First-principles data

1. O5SrTeTi (space group #14): r2SCAN meta-GGA calculated smallest direct gap 3.45 eV
2. F8SeSi (space group #2): r2SCAN+rVV10 calculated smallest direct gap 5.74 eV
3. Fe3O6Sr2Te (space group #139): HSE06 hybrid DFT calculated smallest direct gap 2.53 eV, calculated E_gap with SO coupling 2.11 eV
4. At5GaMg (space group #2): r2SCAN+rVV10 calculated smallest direct gap 1.59 eV
5. GeS2 (space group P42/nmc): HSE06 hybrid DFT calculated smallest direct gap 2.49 eV
6. CuLaSiTe4 (space group #9): HSE06+D3 calculated smallest direct gap 1.54 eV, calculated density 6.13 g/cc
7. In2O6U (space group #150): HSE06 hybrid DFT calculated smallest direct gap 3.88 eV
8. BiSbSe3 (space group P21/m): r2SCAN+rVV10 calculated smallest direct gap 1.09 eV
9. LiCl (space group I-43d): HSE06 hybrid DFT calculated smallest direct gap 7.21 eV [expt.: LiCl (NaCl structure, Fm-3m): band gap 9.3 eV]
10. Ca2CdMg3NiS7 (space group #1): HSE06 hybrid DFT calculated smallest direct gap 3.05 eV
11. PO2 (space group Pnma): HSE06 hybrid DFT calculated smallest direct gap 6.74 eV
12. GeTcO4 (space group I41md): HSE06 hybrid DFT calculated smallest direct gap 2.16 eV